Relaxed structures from a DFT study of these cases:
- bis(ethylcyclopentadienyl)ruthenium adsorbed on a full inhibitor layer of 1-octanethiol (bound by OctSH → C8H17S* + ½ H2; 5.6 per nm²) on bare TiN(100)
- the reaction Ru(EtCp)2 → C14H17Ru* + H* (by C-H scission, on the surface's metal atoms; Ru(EtCp)2 = bis(ethylcyclopentadienyl)ruthenium) at a full inhibitor layer of 1-octanethiol (bound by OctSH → C8H17S* + ½ H2; 5.6 per nm²) on bare TiN(100)
- the reaction [C8H17S]* + Ru(EtCp)2 → EtCp* + [C8H17S]Ru(EtCp) (Ru(EtCp)2 = bis(ethylcyclopentadienyl)ruthenium) at a full inhibitor layer of 1-octanethiol (bound by OctSH → C8H17S* + ½ H2; 5.6 per nm²) on bare TiN(100)
- bis(ethylcyclopentadienyl)ruthenium adsorbed on a full inhibitor layer of 1-octanethiol (bound by OctSH → C8H17S* + ½ H2; 5.6 per nm²), less one molecule per cell, on bare TiN(100)
- the reaction Ru(EtCp)2 → C14H17Ru* + H* (by C-H scission, on the surface's metal atoms; Ru(EtCp)2 = bis(ethylcyclopentadienyl)ruthenium) at a full inhibitor layer of 1-octanethiol (bound by OctSH → C8H17S* + ½ H2; 5.6 per nm²), less one molecule per cell, on bare TiN(100)
- the reaction [C8H17S]* + Ru(EtCp)2 → EtCp* + [C8H17S]Ru(EtCp) (Ru(EtCp)2 = bis(ethylcyclopentadienyl)ruthenium) at a full inhibitor layer of 1-octanethiol (bound by OctSH → C8H17S* + ½ H2; 5.6 per nm²), less one molecule per cell, on bare TiN(100)

They can include metastable forms and reference structures, such as a clean host or a free molecule. Learned potentials proposed many of the starting structures, and made any amorphous part.

A slab (C94H188N80RuS10Ti80), relaxed in r2SCAN+rVV10 with the first 80 atoms held:
453
Lattice="13.3585 0 0 0 13.3585 0 0 0 37.5" pbc="T T F"
N 0 0 6
N 6.679 0 6
Ti 4.676 0.668 6
Ti 11.355 0.668 6
N 2.672 1.336 6
N 9.351 1.336 6
Ti 0.668 2.004 6
Ti 7.347 2.004 6
N 5.343 2.672 6
N 12.023 2.672 6
Ti 3.34 3.34 6
Ti 10.019 3.34 6
N 1.336 4.008 6
N 8.015 4.008 6
Ti 6.011 4.676 6
Ti 12.691 4.676 6
N 4.008 5.343 6
N 10.687 5.343 6
Ti 2.004 6.011 6
Ti 8.683 6.011 6
N 0 6.679 6
N 6.679 6.679 6
Ti 4.676 7.347 6
Ti 11.355 7.347 6
N 2.672 8.015 6
N 9.351 8.015 6
Ti 0.668 8.683 6
Ti 7.347 8.683 6
N 5.343 9.351 6
N 12.023 9.351 6
Ti 3.34 10.019 6
Ti 10.019 10.019 6
N 1.336 10.687 6
N 8.015 10.687 6
Ti 6.011 11.355 6
Ti 12.691 11.355 6
N 4.008 12.023 6
N 10.687 12.023 6
Ti 2.004 12.691 6
Ti 8.683 12.691 6
Ti 0 0 8.112
Ti 6.679 0 8.112
N 4.676 0.668 8.112
N 11.355 0.668 8.112
Ti 2.672 1.336 8.112
Ti 9.351 1.336 8.112
N 0.668 2.004 8.112
N 7.347 2.004 8.112
Ti 5.343 2.672 8.112
Ti 12.023 2.672 8.112
N 3.34 3.34 8.112
N 10.019 3.34 8.112
Ti 1.336 4.008 8.112
Ti 8.015 4.008 8.112
N 6.011 4.676 8.112
N 12.691 4.676 8.112
Ti 4.008 5.343 8.112
Ti 10.687 5.343 8.112
N 2.004 6.011 8.112
N 8.683 6.011 8.112
Ti 0 6.679 8.112
Ti 6.679 6.679 8.112
N 4.676 7.347 8.112
N 11.355 7.347 8.112
Ti 2.672 8.015 8.112
Ti 9.351 8.015 8.112
N 0.668 8.683 8.112
N 7.347 8.683 8.112
Ti 5.343 9.351 8.112
Ti 12.023 9.351 8.112
N 3.34 10.019 8.112
N 10.019 10.019 8.112
Ti 1.336 10.687 8.112
Ti 8.015 10.687 8.112
N 6.011 11.355 8.112
N 12.691 11.355 8.112
Ti 4.008 12.023 8.112
Ti 10.687 12.023 8.112
N 2.004 12.691 8.112
N 8.683 12.691 8.112
Ti 4.661 0.662 10.236
Ti 11.366 0.673 10.223
Ti 0.655 1.998 10.236
Ti 7.358 2.009 10.223
Ti 3.35 3.346 10.223
Ti 10.005 3.333 10.235
Ti 5.997 4.67 10.235
Ti 12.702 4.681 10.224
Ti 1.99 6.006 10.235
Ti 8.694 6.017 10.223
Ti 11.341 7.341 10.235
Ti 4.686 7.353 10.223
Ti 0.679 8.689 10.224
Ti 7.333 8.677 10.235
Ti 3.326 10.014 10.235
Ti 10.03 10.024 10.223
Ti 12.677 11.349 10.235
Ti 6.022 11.361 10.223
Ti 2.015 12.697 10.224
Ti 8.669 12.684 10.235
N 6.672 0.009 10.269
N 2.665 1.345 10.27
N 9.354 1.326 10.266
N 5.346 2.663 10.266
N 12.016 2.68 10.269
N 1.339 3.999 10.266
N 8.008 4.016 10.268
N 10.69 5.334 10.266
N 4.001 5.353 10.269
N 6.683 6.67 10.266
N 13.352 6.688 10.269
N 2.675 8.006 10.266
N 9.344 8.024 10.268
N 12.026 9.341 10.266
N 5.337 9.36 10.269
N 1.329 10.696 10.269
N 8.018 10.677 10.266
N 4.011 12.014 10.266
N 10.68 12.031 10.268
N 0.004 13.349 10.266
N 4.609 0.634 12.293
N 11.414 0.697 12.258
N 0.602 1.969 12.295
N 7.406 2.032 12.255
N 9.951 3.303 12.29
N 3.399 3.369 12.257
N 5.945 4.641 12.293
N 12.75 4.705 12.26
N 1.938 5.978 12.294
N 8.742 6.04 12.257
N 11.287 7.311 12.291
N 4.735 7.377 12.254
N 7.28 8.648 12.292
N 0.727 8.713 12.259
N 3.274 9.985 12.294
N 10.078 10.047 12.258
N 12.625 11.32 12.293
N 6.07 11.384 12.256
N 2.062 12.72 12.259
N 8.616 12.655 12.291
Ti 6.668 0.025 12.371
Ti 9.364 1.314 12.373
Ti 2.661 1.363 12.372
Ti 5.356 2.652 12.375
Ti 12.013 2.696 12.372
Ti 1.349 3.988 12.377
Ti 8.004 4.032 12.371
Ti 10.7 5.321 12.374
Ti 3.997 5.37 12.371
Ti 6.693 6.658 12.375
Ti 13.349 6.704 12.372
Ti 2.685 7.997 12.375
Ti 9.34 8.039 12.371
Ti 12.035 9.33 12.375
Ti 5.333 9.377 12.371
Ti 1.326 10.713 12.373
Ti 8.028 10.666 12.374
Ti 4.02 12.004 12.376
Ti 10.677 12.047 12.371
Ti 0.013 13.338 12.377
S 10.235 0.143 14.509
S 6.233 1.498 14.511
S 2.224 2.84 14.517
S 11.566 4.144 14.512
S 7.567 5.496 14.513
S 3.564 6.853 14.511
S 12.899 8.16 14.512
S 8.898 9.5 14.511
S 4.897 10.855 14.514
S 0.882 12.179 14.519
H 9.613 2.867 15.146
H 10.944 6.881 15.134
H 4.279 0.242 15.178
H 0.274 1.579 15.183
H 5.611 4.237 15.172
H 1.61 5.598 15.178
H 6.939 8.239 15.158
H 2.943 9.6 15.186
H 12.283 10.913 15.158
H 8.277 12.237 15.151
C 4.969 0.925 15.687
C 0.961 2.263 15.693
C 10.295 3.545 15.67
C 6.3 4.917 15.685
C 2.299 6.283 15.686
C 11.626 7.557 15.664
C 7.628 8.916 15.676
C 3.632 10.286 15.693
C 12.97 11.588 15.682
C 8.965 12.913 15.671
H 8.388 0.43 15.978
H 4.393 1.805 15.985
H 0.382 3.141 15.991
H 9.713 4.417 15.976
H 5.725 5.795 15.986
H 1.722 7.162 15.984
H 11.042 8.426 15.974
H 7.052 9.793 15.979
H 3.055 11.166 15.987
H 12.393 12.462 15.991
H 11.459 1.961 16.53
H 12.795 5.972 16.516
H 8.779 7.326 16.543
H 0.787 10.008 16.535
H 10.12 11.323 16.532
H 2.134 0.694 16.567
H 7.456 3.332 16.556
H 3.464 4.709 16.564
H 4.793 8.713 16.576
H 6.129 12.705 16.561
C 5.617 0.257 16.889
C 1.606 1.594 16.897
C 10.936 2.861 16.868
C 6.944 4.241 16.886
C 2.945 5.616 16.89
C 12.263 6.865 16.858
C 8.267 8.235 16.876
C 4.277 9.623 16.9
C 0.248 10.897 16.878
C 9.604 12.228 16.869
H 6.387 0.925 17.293
H 2.361 2.27 17.318
H 11.697 3.528 17.291
H 7.714 4.907 17.296
H 3.708 6.288 17.302
H 13.015 7.534 17.294
H 9.037 8.897 17.291
H 5.045 10.295 17.305
H 0.994 11.569 17.321
H 10.371 12.891 17.288
H 10.509 5.795 17.523
H 11.851 9.819 17.519
H 13.211 0.54 17.578
H 9.18 1.81 17.557
H 5.185 3.214 17.6
H 1.191 4.576 17.596
H 6.504 7.208 17.582
H 2.524 8.591 17.616
H 7.842 11.194 17.563
H 3.865 12.584 17.613
C 11.253 6.489 17.936
C 12.591 10.508 17.947
C 0.6 1.233 17.984
C 9.932 2.502 17.957
C 5.944 3.906 17.987
C 1.942 5.276 17.986
C 7.264 7.897 17.973
C 3.278 9.291 18.001
C 8.6 11.881 17.961
C 4.621 13.283 17.994
H 10.695 7.384 18.236
H 4.077 0.833 18.277
H 0.047 2.132 18.282
H 9.384 3.403 18.254
H 5.404 4.816 18.275
H 1.393 6.181 18.269
H 6.726 8.807 18.263
H 2.731 10.199 18.281
H 12.031 11.398 18.255
H 8.06 12.787 18.257
H 11.125 0.974 18.898
H 7.131 2.382 18.942
H 3.138 3.766 18.948
H 12.446 4.961 18.877
H 8.445 6.366 18.923
H 0.434 8.976 18.871
H 9.779 10.343 18.903
H 1.817 13.079 18.911
H 4.472 7.781 18.964
H 5.819 11.773 18.952
C 1.254 0.612 19.212
C 10.591 1.887 19.186
C 6.604 3.302 19.221
C 2.601 4.681 19.222
C 11.906 5.871 19.165
C 7.921 7.287 19.205
C 3.938 8.699 19.239
C 13.234 9.871 19.172
C 9.255 11.262 19.189
C 5.289 12.692 19.228
H 12.669 6.562 19.546
H 6.061 0.029 19.584
H 1.997 1.314 19.616
H 11.359 2.577 19.561
H 7.379 3.992 19.584
H 3.366 5.379 19.59
H 8.698 7.973 19.57
H 4.706 9.396 19.602
H 0.623 10.565 19.581
H 10.031 11.946 19.561
H 8.843 0.882 19.943
H 10.157 4.857 19.909
H 11.488 8.817 19.869
H 12.87 12.914 19.896
H 4.856 2.314 19.995
H 0.859 3.675 19.988
H 6.17 6.301 19.976
H 2.195 7.698 20.007
H 7.5 10.275 19.951
H 3.555 11.691 20.013
C 0.267 0.237 20.309
C 9.615 1.572 20.311
C 1.622 4.379 20.347
C 10.924 5.55 20.283
C 6.945 6.992 20.335
C 12.241 9.51 20.268
C 8.277 10.962 20.316
C 5.629 3.008 20.352
C 2.961 8.398 20.367
C 4.32 12.397 20.364
H 13.08 1.132 20.631
H 9.085 2.488 20.596
H 5.101 3.93 20.623
H 1.081 5.296 20.611
H 10.388 6.464 20.563
H 6.42 7.915 20.609
H 2.424 9.316 20.635
H 11.691 10.411 20.563
H 7.754 11.884 20.594
H 3.781 13.315 20.628
H 0.039 7.961 21.219
H 1.495 12.062 21.18
H 10.788 0.038 21.266
H 6.804 1.491 21.33
H 2.795 2.871 21.337
H 12.095 4.023 21.253
H 8.121 5.471 21.303
H 4.151 6.895 21.342
H 9.439 9.429 21.283
H 5.508 10.898 21.348
C 10.278 0.969 21.543
C 11.58 4.954 21.521
C 12.894 8.894 21.498
C 0.926 12.938 21.514
C 6.291 2.424 21.593
C 2.285 3.809 21.591
C 7.608 6.402 21.573
C 3.623 7.818 21.609
C 8.933 10.364 21.552
C 4.99 11.829 21.607
H 1.663 0.269 21.946
H 11.065 1.647 21.899
H 7.076 3.11 21.941
H 3.073 4.497 21.928
H 12.362 5.636 21.878
H 8.393 7.086 21.923
H 0.327 9.564 21.854
H 9.724 11.041 21.904
H 5.771 12.523 21.948
H 4.395 8.513 21.967
H 12.529 11.873 22.146
H 8.504 0.035 22.315
H 9.801 4.023 22.28
H 5.843 5.46 22.349
H 11.115 7.969 22.268
H 7.164 9.431 22.33
H 4.523 1.488 22.371
H 0.517 2.89 22.392
H 1.866 6.848 22.365
H 3.232 10.885 22.386
C 11.916 8.624 22.634
C 13.3 12.512 22.594
C 9.303 0.693 22.68
C 5.312 2.161 22.73
C 1.313 3.563 22.736
C 10.595 4.684 22.65
C 6.632 6.131 22.71
C 2.641 7.53 22.736
C 7.954 10.102 22.689
C 4.014 11.565 22.745
H 10.099 5.623 22.92
H 11.428 9.564 22.916
H 12.775 0.038 22.972
H 8.813 1.629 22.967
H 4.808 3.097 22.992
H 0.817 4.505 22.993
H 6.129 7.066 22.981
H 2.12 8.456 23.003
H 7.454 11.04 22.952
H 3.503 12.499 23.004
H 1.115 10.873 23.4
H 13.057 7.058 23.617
H 6.448 0.616 23.75
H 11.701 3.111 23.67
H 7.772 4.579 23.714
H 3.792 5.992 23.747
H 9.092 8.558 23.71
C 0.603 11.773 23.749
H 10.426 12.467 23.655
H 2.413 2.001 23.758
H 5.147 10.025 23.775
C 9.959 0.066 23.902
C 11.225 4.071 23.892
C 7.283 5.529 23.947
C 12.559 7.999 23.865
C 8.602 9.51 23.932
C 5.958 1.567 23.974
C 1.968 2.977 23.977
C 3.288 6.934 23.978
C 4.658 10.977 23.993
H 1.351 12.401 24.239
H 10.742 0.717 24.302
H 2.767 3.626 24.346
H 11.994 4.723 24.314
H 13.313 8.663 24.297
H 9.362 10.185 24.334
H 6.717 2.239 24.382
H 8.045 6.198 24.357
H 4.036 7.613 24.396
H 5.416 11.651 24.402
H 13.233 11.465 24.504
H 11.817 7.788 24.638
H 10.477 3.898 24.669
H 6.547 5.342 24.732
H 7.865 9.332 24.719
H 9.235 13.244 24.701
H 5.218 1.385 24.757
H 1.246 2.841 24.783
H 2.547 6.734 24.755
H 3.915 10.799 24.775
H 13.018 0.218 25.399
H 2.794 0.736 25.762
H 11.26 10.162 25.85
H 11.316 11.922 26.055
C 13.181 0.96 26.166
H 11.218 2.038 26.255
H 2.061 12.688 26.505
C 12.23 1.928 26.613
C 11.169 10.973 26.575
C 2.313 0.38 26.683
C 1.044 1.148 26.892
H 10.146 10.96 26.957
H 13.19 10.698 27.273
C 12.857 2.726 27.617
C 12.187 10.81 27.695
H 4.168 13.207 27.666
C 3.3 0.486 27.837
C 0.835 2.249 27.786
H 3.661 1.51 27.956
H 12.404 3.547 28.15
H 11.981 9.879 28.238
Ru 12.799 0.644 28.277
H 1.563 2.65 28.474
H 10.147 12.815 28.58
C 12.21 11.94 28.678
H 2.829 0.186 28.776
C 11.131 12.819 29.024
H 0.926 11.803 29.5
C 13.32 12.291 29.511
C 11.576 0.343 30.055
C 12.933 0.016 30.358
H 10.989 1.115 30.527
H 0.192 0.495 31.101

A slab (C94H188N80RuS10Ti80), relaxed in r2SCAN+rVV10 with the first 80 atoms held:
453
Lattice="13.3585 0 0 0 13.3585 0 0 0 37.5" pbc="T T F"
N 0 0 6
N 6.679 0 6
Ti 4.676 0.668 6
Ti 11.355 0.668 6
N 2.672 1.336 6
N 9.351 1.336 6
Ti 0.668 2.004 6
Ti 7.347 2.004 6
N 5.343 2.672 6
N 12.023 2.672 6
Ti 3.34 3.34 6
Ti 10.019 3.34 6
N 1.336 4.008 6
N 8.015 4.008 6
Ti 6.011 4.676 6
Ti 12.691 4.676 6
N 4.008 5.343 6
N 10.687 5.343 6
Ti 2.004 6.011 6
Ti 8.683 6.011 6
N 0 6.679 6
N 6.679 6.679 6
Ti 4.676 7.347 6
Ti 11.355 7.347 6
N 2.672 8.015 6
N 9.351 8.015 6
Ti 0.668 8.683 6
Ti 7.347 8.683 6
N 5.343 9.351 6
N 12.023 9.351 6
Ti 3.34 10.019 6
Ti 10.019 10.019 6
N 1.336 10.687 6
N 8.015 10.687 6
Ti 6.011 11.355 6
Ti 12.691 11.355 6
N 4.008 12.023 6
N 10.687 12.023 6
Ti 2.004 12.691 6
Ti 8.683 12.691 6
Ti 0 0 8.112
Ti 6.679 0 8.112
N 4.676 0.668 8.112
N 11.355 0.668 8.112
Ti 2.672 1.336 8.112
Ti 9.351 1.336 8.112
N 0.668 2.004 8.112
N 7.347 2.004 8.112
Ti 5.343 2.672 8.112
Ti 12.023 2.672 8.112
N 3.34 3.34 8.112
N 10.019 3.34 8.112
Ti 1.336 4.008 8.112
Ti 8.015 4.008 8.112
N 6.011 4.676 8.112
N 12.691 4.676 8.112
Ti 4.008 5.343 8.112
Ti 10.687 5.343 8.112
N 2.004 6.011 8.112
N 8.683 6.011 8.112
Ti 0 6.679 8.112
Ti 6.679 6.679 8.112
N 4.676 7.347 8.112
N 11.355 7.347 8.112
Ti 2.672 8.015 8.112
Ti 9.351 8.015 8.112
N 0.668 8.683 8.112
N 7.347 8.683 8.112
Ti 5.343 9.351 8.112
Ti 12.023 9.351 8.112
N 3.34 10.019 8.112
N 10.019 10.019 8.112
Ti 1.336 10.687 8.112
Ti 8.015 10.687 8.112
N 6.011 11.355 8.112
N 12.691 11.355 8.112
Ti 4.008 12.023 8.112
Ti 10.687 12.023 8.112
N 2.004 12.691 8.112
N 8.683 12.691 8.112
Ti 4.662 0.662 10.235
Ti 11.366 0.673 10.224
Ti 0.654 1.997 10.235
Ti 7.358 2.01 10.223
Ti 3.351 3.346 10.224
Ti 10.005 3.333 10.235
Ti 5.997 4.67 10.235
Ti 12.702 4.681 10.224
Ti 1.99 6.005 10.235
Ti 8.694 6.017 10.223
Ti 11.341 7.341 10.235
Ti 4.687 7.353 10.224
Ti 0.68 8.689 10.224
Ti 7.333 8.677 10.235
Ti 3.326 10.013 10.235
Ti 10.03 10.024 10.223
Ti 12.677 11.349 10.235
Ti 6.022 11.361 10.223
Ti 2.015 12.696 10.224
Ti 8.669 12.684 10.235
N 6.673 0.009 10.269
N 2.665 1.345 10.269
N 9.354 1.326 10.266
N 5.347 2.663 10.266
N 12.016 2.68 10.269
N 1.339 3.998 10.266
N 8.008 4.016 10.269
N 10.69 5.333 10.266
N 4.001 5.353 10.269
N 6.683 6.67 10.266
N 13.352 6.688 10.269
N 2.675 8.006 10.266
N 9.344 8.024 10.269
N 12.026 9.341 10.266
N 5.337 9.36 10.269
N 1.33 10.696 10.269
N 8.018 10.677 10.266
N 4.011 12.014 10.266
N 10.68 12.031 10.269
N 0.004 13.349 10.266
N 4.61 0.634 12.294
N 11.414 0.696 12.258
N 0.602 1.969 12.293
N 7.407 2.033 12.256
N 9.951 3.303 12.29
N 3.399 3.369 12.256
N 5.945 4.641 12.293
N 12.75 4.705 12.259
N 1.938 5.977 12.294
N 8.742 6.04 12.257
N 11.287 7.311 12.29
N 4.735 7.376 12.258
N 7.28 8.648 12.292
N 0.728 8.713 12.258
N 3.274 9.985 12.294
N 10.078 10.047 12.257
N 12.624 11.319 12.292
N 6.071 11.384 12.257
N 2.063 12.72 12.259
N 8.616 12.655 12.291
Ti 6.669 0.026 12.372
Ti 9.364 1.314 12.374
Ti 2.662 1.362 12.372
Ti 5.357 2.652 12.375
Ti 12.013 2.695 12.372
Ti 1.349 3.988 12.375
Ti 8.004 4.033 12.372
Ti 10.7 5.321 12.374
Ti 3.998 5.37 12.373
Ti 6.692 6.659 12.376
Ti 13.349 6.704 12.372
Ti 2.685 7.995 12.376
Ti 9.34 8.04 12.371
Ti 12.036 9.33 12.374
Ti 5.333 9.377 12.372
Ti 1.326 10.712 12.373
Ti 8.028 10.666 12.374
Ti 4.021 12.003 12.376
Ti 10.677 12.046 12.372
Ti 0.013 13.337 12.376
S 10.236 0.144 14.51
S 6.235 1.499 14.512
S 2.225 2.834 14.512
S 11.567 4.146 14.51
S 7.568 5.502 14.515
S 3.559 6.841 14.517
S 12.903 8.16 14.508
S 8.902 9.506 14.51
S 4.896 10.853 14.514
S 0.882 12.175 14.516
H 9.615 2.869 15.145
H 10.947 6.884 15.131
H 4.283 0.24 15.18
H 0.274 1.569 15.168
H 5.613 4.243 15.179
H 1.608 5.578 15.177
H 6.945 8.249 15.168
H 2.944 9.592 15.179
H 12.285 10.906 15.152
H 8.281 12.237 15.161
C 4.972 0.924 15.689
C 0.96 2.252 15.682
C 10.298 3.548 15.668
C 6.303 4.925 15.689
C 2.294 6.262 15.689
C 11.63 7.559 15.659
C 7.635 8.929 15.681
C 3.631 10.277 15.689
C 12.971 11.58 15.677
C 8.969 12.916 15.678
H 8.391 0.434 15.981
H 4.395 1.802 15.988
H 0.38 3.127 15.984
H 9.715 4.42 15.975
H 5.727 5.804 15.989
H 1.714 7.139 15.988
H 11.048 8.429 15.971
H 7.06 9.808 15.981
H 3.052 11.155 15.986
H 12.393 12.453 15.987
H 2.133 0.679 16.549
H 11.462 1.964 16.528
H 12.797 5.972 16.511
H 0.786 9.999 16.529
H 10.125 11.33 16.544
H 7.463 3.345 16.563
H 3.462 4.689 16.565
H 8.788 7.344 16.554
H 4.8 8.706 16.565
H 6.139 12.707 16.561
C 5.62 0.255 16.891
C 1.604 1.577 16.883
C 10.941 2.866 16.866
C 6.947 4.253 16.892
C 2.936 5.591 16.894
C 12.268 6.867 16.853
C 8.277 8.255 16.883
C 4.277 9.61 16.893
C 0.25 10.889 16.872
C 9.612 12.238 16.878
H 6.385 0.926 17.301
H 2.359 2.251 17.307
H 11.703 3.533 17.286
H 7.715 4.921 17.303
H 3.695 6.264 17.313
H 13.023 7.534 17.287
H 9.048 8.919 17.293
H 5.037 10.283 17.307
H 0.999 11.56 17.313
H 10.381 12.903 17.29
H 10.514 5.802 17.522
H 11.853 9.814 17.521
H 13.21 0.518 17.559
H 9.188 1.816 17.563
H 5.191 3.22 17.602
H 1.183 4.539 17.583
H 6.516 7.231 17.596
H 2.527 8.56 17.593
H 7.854 11.206 17.589
H 3.871 12.57 17.603
C 11.259 6.495 17.932
C 12.596 10.504 17.944
C 0.597 1.212 17.967
C 9.94 2.51 17.959
C 5.947 3.914 17.991
C 1.93 5.237 17.983
C 7.276 7.922 17.983
C 3.275 9.261 17.987
C 8.613 11.898 17.978
C 4.623 13.27 17.991
H 10.704 7.391 18.232
H 4.073 0.816 18.277
H 0.043 2.11 18.265
H 9.391 3.412 18.253
H 5.403 4.822 18.279
H 1.376 6.139 18.271
H 6.737 8.833 18.27
H 2.721 10.163 18.274
H 12.038 11.395 18.252
H 8.072 12.807 18.268
H 11.134 0.987 18.905
H 7.141 2.397 18.944
H 3.131 3.726 18.937
H 12.451 4.966 18.874
H 8.46 6.398 18.937
H 4.48 7.754 18.941
H 0.441 8.973 18.867
H 9.798 10.371 18.927
H 5.83 11.764 18.944
H 1.811 13.057 18.897
C 1.251 0.592 19.194
C 10.602 1.903 19.189
C 6.606 3.312 19.225
C 2.583 4.633 19.219
C 11.913 5.877 19.161
C 7.934 7.318 19.216
C 3.934 8.662 19.222
C 13.244 9.869 19.168
C 9.275 11.292 19.209
C 5.288 12.674 19.224
H 12.678 6.567 19.541
H 6.049 0.017 19.593
H 1.996 1.293 19.597
H 11.372 2.594 19.556
H 7.374 4.006 19.595
H 3.34 5.332 19.602
H 8.708 8.007 19.582
H 4.692 9.363 19.599
H 0.634 10.563 19.573
H 10.053 11.98 19.569
H 10.162 4.868 19.904
H 11.5 8.816 19.871
H 12.865 12.898 19.884
H 8.859 0.901 19.958
H 4.864 2.303 19.986
H 0.843 3.602 19.957
H 6.185 6.328 19.985
H 2.198 7.632 19.968
H 7.53 10.304 19.992
H 3.556 11.65 19.983
C 0.263 0.226 20.292
C 9.628 1.597 20.318
C 1.599 4.305 20.333
C 10.929 5.561 20.277
C 6.958 7.021 20.346
C 2.954 8.337 20.341
C 12.255 9.509 20.268
C 8.305 10.999 20.345
C 4.312 12.358 20.349
C 5.629 3.002 20.351
H 13.074 1.123 20.605
H 9.095 2.516 20.591
H 5.091 3.918 20.625
H 1.051 5.213 20.61
H 10.394 6.477 20.553
H 6.429 7.942 20.62
H 2.405 9.246 20.615
H 11.707 10.41 20.566
H 7.778 11.922 20.616
H 3.764 13.268 20.62
H 0.066 7.964 21.208
H 1.484 12.056 21.182
H 10.8 0.079 21.298
H 6.821 1.495 21.32
H 2.793 2.797 21.3
H 12.092 4.035 21.258
H 8.14 5.506 21.311
H 4.155 6.839 21.311
H 9.482 9.484 21.319
H 5.518 10.865 21.324
C 11.579 4.968 21.519
C 12.912 8.89 21.495
C 0.917 12.938 21.504
C 10.29 1.013 21.559
C 6.293 2.417 21.59
C 2.257 3.715 21.573
C 7.62 6.431 21.583
C 3.614 7.753 21.582
C 8.974 10.418 21.583
C 4.977 11.78 21.591
H 1.655 0.271 21.932
H 11.076 1.698 21.906
H 7.065 3.111 21.948
H 3.024 4.411 21.94
H 12.361 5.649 21.878
H 8.398 7.12 21.94
H 0.339 9.565 21.857
H 9.762 11.104 21.923
H 4.376 8.454 21.95
H 5.738 12.484 21.956
H 12.514 11.886 22.135
H 8.521 0.08 22.337
H 4.538 1.443 22.35
H 0.502 2.73 22.324
H 9.792 4.045 22.264
H 5.862 5.468 22.348
H 1.865 6.756 22.319
H 11.138 7.949 22.252
H 3.228 10.786 22.328
H 7.219 9.477 22.383
C 10.583 4.706 22.64
C 11.937 8.601 22.628
C 13.284 12.526 22.584
C 9.308 0.757 22.694
C 5.313 2.127 22.719
C 1.278 3.41 22.699
C 6.642 6.146 22.715
C 2.628 7.445 22.7
C 8.005 10.16 22.729
C 3.991 11.475 22.71
H 8.802 1.696 22.947
H 10.087 5.646 22.903
H 11.447 9.534 22.925
H 12.76 0.058 22.95
H 4.791 3.052 22.988
H 0.756 4.332 22.981
H 6.127 7.074 22.987
H 2.094 8.363 22.969
H 7.497 11.095 22.988
H 3.456 12.393 22.979
H 1.115 10.908 23.41
H 13.098 7.03 23.58
H 6.468 0.59 23.731
H 2.432 1.858 23.68
H 11.69 3.142 23.668
H 7.788 4.599 23.721
H 3.79 5.915 23.713
H 5.156 9.948 23.723
H 10.437 12.58 23.741
C 12.585 7.958 23.847
H 9.154 8.628 23.757
C 0.573 11.795 23.75
C 9.946 0.177 23.948
C 1.935 2.8 23.929
C 11.199 4.094 23.888
C 3.273 6.85 23.944
C 5.962 1.532 23.961
C 7.293 5.546 23.954
C 8.667 9.583 23.973
C 4.632 10.878 23.955
H 2.694 3.47 24.343
H 11.953 4.753 24.328
H 13.325 8.624 24.298
H 1.291 12.435 24.268
H 10.702 0.853 24.356
H 6.711 2.212 24.378
H 8.05 6.219 24.366
H 4.009 7.535 24.372
H 9.432 10.262 24.36
H 5.36 11.567 24.393
H 13.187 11.466 24.478
H 10.436 3.91 24.648
H 11.843 7.718 24.612
H 9.2 0.008 24.728
H 5.222 1.333 24.739
H 1.206 2.595 24.716
H 6.555 5.354 24.736
H 2.528 6.637 24.714
H 3.881 10.658 24.718
H 7.939 9.415 24.771
H 12.851 0.217 25.463
H 2.832 0.282 25.52
H 11.445 9.827 25.934
H 11.52 2.477 26.108
C 13.055 0.853 26.312
H 10.131 11.863 26.336
C 3.04 0.026 26.561
C 12.351 2.053 26.649
H 12.538 11.06 26.586
H 3.804 12.604 26.572
C 11.673 10.434 26.812
H 1.369 12.031 26.788
H 3.453 0.916 27.041
C 10.483 11.298 27.204
C 0.721 0.636 27.292
C 1.767 12.925 27.277
H 9.649 10.652 27.505
H 11.957 9.754 27.618
C 12.94 2.589 27.836
H 9.229 0.492 27.979
C 0.644 1.718 28.23
Ru 12.125 0.617 28.256
H 12.628 3.486 28.349
C 10.771 12.263 28.312
H 2.006 12.639 28.305
C 10.04 0.108 28.581
H 1.28 1.842 29.094
C 11.757 12.13 29.345
H 12.478 11.331 29.431
C 10.566 0.708 29.767
H 10.227 1.628 30.219
C 11.632 13.239 30.239
H 12.238 0.064 31.113
